{"formula": "Li2ThI6(10-10) surface", "sg": "P-31c", "case": "slab: large", "xc": "PET-MAD, on a structure that it relaxed and DFT didn't", "E_ads(CO) from MLIP relaxation [eV]": -0.30}
{"formula": "GaSbTe2", "sg": "Pnma", "xc": "r²SCAN+rVV10", "rigidity modulus [GPa]": 13, "E [GPa]": 32}
{"formula": "W4Ir4In3Ga(110) surface", "sg": "P-43m", "xc": "DFT (PBEsol)", "vacuum work function [eV]": 4.06}
{"formula": "LiMg6InO8", "sg": "I4/mmm", "xc": "r²SCAN+rVV10", "calculated density [g cm⁻³]": 4.30, "energy relative to the most stable decomposition products [meV per atom]": 25, "cohesive energy per atom [eV atom⁻¹]": 5.12}
{"formula": "HoCo2In", "sg": "Pmma", "xc": "r2SCAN meta-GGA", "remark": "4f moments left out; the magnetic order is undecided", "magnetization M [μ_B/atom]": 0.00}
{"formula": "Ru2MnIn", "sg": "I4/mmm", "xc": "r2SCAN meta-GGA", "remark": "the magnetic order is undecided", "magnetization M [μ_B/atom]": 0.89}
{"formula": "W7As2", "sg": "I4/mmm", "xc": "r2SCAN meta-GGA", "calculated density [g cm⁻³]": 15.70, "energy relative to the most stable decomposition products [meV per atom]": 107, "cohesive energy per atom [eV atom⁻¹]": 6.76, "total DOS at the Fermi energy [per eV per atom]": 0.54}
{"formula": "KV3O8", "sg": "P21/m", "case": "(001) surface", "xc": "r²SCAN+rVV10", "VBM depth below vacuum [eV]": 6.46}